DFT results

With r2SCAN meta-GGA, we obtain for the (02-21) twin boundary in corundum Al2O3 a shortest Al-Al distance of 2.60 Å, a shortest Al-O distance of 1.76 Å and a shortest O-O distance of 2.45 Å.
Calculations on the reaction Ta(N(CH3)2)* → Ta(CH3NCH2)* + H* on N-terminated ε-TaN(10-11) with optB88-vdW//rev-vdW-DF2 (remark: this method puts whole depositions too far uphill) yield a reaction energy (each species adsorbed separately) of -1.02 eV.
With r2SCAN+rVV10, we obtain for wurtzite AlN with Mg on 2.08% of the cation sites and O on 2.08% of the anion sites (stress-free, one quasi-random Al47MgN47O cell, lowest unconstrained path found for polarization reversal in 48 formula units) a volume per cation site (at the transition state) of 21.21 Å³, a c/a ratio (at the transition state) of 1.617 and a calculated band gap (at the transition state) of 4.11 eV.
With r2SCAN ΔSCF on r2SCAN+rVV10 geometries, we obtain for a Ga atom (in C2H6Ga; bonded to 2 C, and to Si of the surface) of reacted GaMe3 (split into C2H6Ga (on Si) and CH3 (on Si)) on H/Si(100)-(2×1) (1 ML, one H per dimer atom) (coverage 0.85 × 10¹⁴ cm⁻²) (remark: not checked against measurements; other products may be lower) a core-level Ga 2p3/2 binding-energy shift (relative to Ga bonded to 3 C in gaseous GaMe3) of -1.18 eV, an initial-state part of the Ga 2p3/2 shift (relative to Ga bonded to 3 C in gaseous GaMe3) of 0.88 eV and a final-state (screening) part of the Ga 2p3/2 shift (relative to Ga bonded to 3 C in gaseous GaMe3) of -2.06 eV.
Calculations on wurtzite AlN with 12.5% Be and 12.5% Sn on the cation sublattice (stress-free, Al<sub>36</sub>Be<sub>6</sub>Sn<sub>6</sub>N<sub>48</sub> SQS supercell, one configuration) with r2SCAN+rVV10 yield a mean Bader charge of Al of 2.50 e, a mean Bader charge of Sn of 2.04 e, a mean Bader charge of Be of 1.73 e and a mean Bader charge of N of -2.34 e.
Calculations on the ligand transfer O* + Hhfac → O-H* + hfac*, which hands hfac to a top Ni atom (originally bonded to 5 O) on bare NiO(100) (1.38 nm² cell) with r2SCAN+rVV10 (remark: not checked against measurements; no saddle was found; the barrier from the intact adsorbed state is unknown) yield an activation barrier (from the start of the path) of 0.00 eV.
With HSE06 ΔSCF on r2SCAN+rVV10 geometries, we obtain for an F atom (bonded to Si of the surface; one of 2 alike) of reacted ClF3 (split into ClFO (with O from the slab, with no bond to the surface) and 2 × F (on Si)) on dehydrated a-SiO<sub>2</sub> surface carrying free OH groups (1.4 per nm²) alongside strained, exposed Si atoms (coverage 0.69 × 10¹⁴ cm⁻²) (remark: its lab check passed, but had no case like this; one small patch, and a learned potential made the glass; the surface is metastable, as it has a lower form; other products may be lower) a core-level F 1s binding energy (from the vacuum level of the adsorbate-free surface, calibrated to one measured line) of 692.43 eV.
Calculations on an interstitial O2 molecule in amorphous InGaZnO4 (cooled at 270 K/ps) (at a site beside a void where it rests at charge 0 as a triplet O2 molecule, with O bonded to no metal, and O bonded to In at 2.59 Å) with DD-PBE0 (remark: a learned potential made the glass; not checked against measurements, and a related check on crystals missed; one site in one model) yield an effective correlation energy U of 0.99 eV.
Calculations on the reaction CH3CH2C(O)CHCCC* + O* → CH3CHC(O)CHCCC* + OH* on Ir(211) with harmonic transition-state theory on RPBE//rev-vdW-DF2 yield a log10 of the forward rate constant in s⁻¹ (200 °C, per site at unit coverages) of -6.3, a log10 of the forward rate constant in s⁻¹ (300 °C, per site at unit coverages) of -3.0, a log10 of the forward rate constant in s⁻¹ (400 °C, per site at unit coverages) of -0.7 and a log10 of the backward rate constant in s⁻¹ (300 °C, per site at unit coverages) of 0.1.
With rev-vdW-DF2, we obtain for CO<sub>2</sub>(ads) → CO(ads) + O(ads) on Si-terminated tetragonal WSi<sub>2</sub>(112) (remark: not checked against measurements; the surface itself rearranges) a reaction energy (each species adsorbed separately) of -0.04 eV.
With r2SCAN meta-GGA, we obtain for a Ga atom (bonded to 5 O at 1.86 to 2.00 Å) in amorphous indium gallium oxide with an atomic In:Ga ratio of 2:1 (quenched structure 2, no defects) (remark: such values missed their lab check; a learned potential made the glass) a quadrupole coupling C_Q of ⁷¹Ga of 9.1 MHz and a field-gradient asymmetry η of 0.54.
Calculations on CN adlayer on the Al-terminated RuAl (100) facet (in-plane cell area 1.07 nm²) with rev-vdW-DF2 (remark: at best metastable in rev-vdW-DF2; may be far too high, as forms that rebuild the surface were set aside) yield a work function (14.9 per nm²) of 9.21 eV and a mean Bader charge per adsorbate (14.9 per nm²) of -0.98 e.
Calculations on the gas-phase dissociative electron attachment e⁻ + CFBr → CF⁻ + Br with ωB97M-V//ωB97X-D3(BJ) (remark: not checked against measurements) yield a thermochemical threshold energy at 0 K of 2.20 eV.
Calculations on wurtzite ZnO with Mg on 33.3% of the cation sites ((0001) film at -3% biaxial strain, one quasi-random Zn32Mg16O48 cell) with DFT (PBEsol) (remark: not checked against measurements) yield a lattice constant a of 3.147 Å and a lattice constant c of 5.333 Å.
Calculations on a Zn atom occupying an In lattice site (Zn<sub>In</sub>) in bixbyite indium(III) oxide (space group No. 206) (charge 0, spin 1/2, on the In site with 6 O at a mean 2.19 Å, about C2 symmetry, nucleus: In with 6 O at 2.12 to 2.42 Å, 2.42 Å from the atom with the most spin, mean of 2 alike) with DD-PBE0 on HSE06 geometries (remark: a lower, rearranged state exists) yield a quadrupole coupling eQVzz/h of ¹¹⁵In of -108 MHz and a net spin on the atom (in its Voronoi cell) of -0.003 electrons.
With HSE06//r2SCAN+rVV10, we obtain for the initially clean β-Si<sub>3</sub>N<sub>4</sub>(10-10) surface with 2 N replaced by 3 O at each of 0.8 sites per nm² (surface area of 1.32 nm² per cell) (remark: a rebuilt layer, which a real surface needn't reach) a shift of the vacuum level from the unmodified surface (against the potential deep in the slab) of -0.47 eV.
Calculations on a substitutional Hf dopant (Hf<sub>C</sub>) in diamond (carbon) (net magnetization 0 μB (q = 0), 1 μB (q = -1)) with r2SCAN meta-GGA (remark: one charge would lose its carrier to a band; such energies were too low in their lab check) yield a vertical emission energy if radiative (hole capture at charge -1) of 4.36 eV.
Calculations on gaseous ZrMeCl⁻ (doublet, anion of: chloro(methyl)zirconium) with B2GP-PLYP-D3(BJ)//ωB97X-D3(BJ) (remark: spin-contaminated) yield an electronic energy of the quartet relative to the doublet of 0.35 eV.
Calculations on N(CH<sub>3</sub>)<sub>2</sub>(ads) on W(110) (in-plane cell area 1.14 nm²) with RPBE//rev-vdW-DF2 (remark: lies above a mixture of thinner and denser layers in rev-vdW-DF2) yield a mean formation energy per adsorbate (4.4 per nm², against CH4(g), NH3(g) and H2(g)) of 2.22 eV.
With r2SCAN meta-GGA, we obtain for an O atom (bonded to 3 In and 1 Ga; 3.04 Å from the defect) at interstitial H (charge -1; as H on metal; nearest metals In at 1.9 Å, In at 2.3 Å, In at 2.7 Å, In at 3.2 Å and Ga at 3.4 Å) in amorphous indium gallium oxide with an atomic In:Ga ratio of 1:1 (remark: not checked against measurements; a learned potential made the glass; usually not the lowest form at this charge; without the cell's charged background, about 0.2 eV higher per unit of positive charge; with the core hole its sign may differ) an initial-state O 1s binding-energy shift (relative to its element's mean in the defect-free film) of 0.09 eV and an initial-state O 1s binding-energy shift (relative to the same atom without the defect) of 0.03 eV.
With r2SCAN meta-GGA, we obtain for a Zn atom (bonded to 5 O; 2.89 Å from the defect) at interstitial H (charge -1; as a hydroxyl; nearest metals Zn at 2.3 Å, Zn at 2.4 Å, Zn at 2.5 Å, Zn at 2.7 Å and Zn at 2.9 Å) in amorphous indium zinc oxide with an atomic In:Zn ratio of 1:3 (remark: not checked against measurements; a learned potential made the glass; it may ionize in a larger cell; metals trap two of the electrons, and in HSE06 such forms are almost never as stable as charge +1; includes a lasting rearrangement of the glass; without the cell's charged background, about 0.2 eV higher per unit of positive charge; with the core hole its sign may differ) an initial-state Zn 1s binding-energy shift (relative to its element's mean in the defect-free film) of -0.14 eV and an initial-state Zn 1s binding-energy shift (relative to the same atom without the defect) of 0.07 eV.
With RPBE ΔSCF on r2SCAN+rVV10 geometries, we obtain for a surface Al atom (bonded to 6 Ni and 2 Al, and to N of the adsorbate; 0.3 Å above the adsorbate-free surface's top heavy atom) beside intact adsorbed HNEt2 on NiAl(110) (clean surface) (coverage 1.08 × 10¹⁴ cm⁻²) (remark: its lab check passed, but had no case like this; its calibration, in a metal, may not carry over) a core-level Al 2p3/2 binding energy (from the Fermi level, calibrated to one measured line) of 72.78 eV.
With PBEsol on r2SCAN geometries, we obtain for an O vacancy (1.8 Å into the amorphous HfO2 from the electrode's outer plane; nearest its centre are Al at 1.7 Å, Hf at 2.1 Å and Hf at 2.2 Å) in a stack of Ti<sub>3</sub>AlC(001)/a-HfO<sub>2</sub>/Ti<sub>3</sub>AlC(001) MIM structure (remark: atoms' shifts narrowly missed their lab check; one small model of the interface; the stack's own moments are left out) an initial-state Al 2p binding-energy shift caused by the defect (one atom 1.7 Å from the defect's centre) of -0.14 eV, an initial-state Hf 4f binding-energy shift caused by the defect (one atom 2.1 Å from the defect's centre) of 0.02 eV, an initial-state Hf 4f binding-energy shift caused by the defect (one atom 2.2 Å from the defect's centre) of 0.09 eV, an initial-state O 1s binding-energy shift caused by the defect (one atom 2.4 Å from the defect's centre) of 0.12 eV, an initial-state O 1s binding-energy shift caused by the defect (one atom 2.6 Å from the defect's centre) of 0.09 eV and an initial-state O 1s binding-energy shift caused by the defect (one atom 2.8 Å from the defect's centre) of 0.06 eV.
Calculations on the gas-phase dissociation Ir(CO)3(NO) → Ir(CO)3 + NO with ωB97M-V//ωB97X-D3(BJ) (remark: not checked against measurements; far from the other functionals) yield a bond dissociation energy at 0 K of 1.73 eV.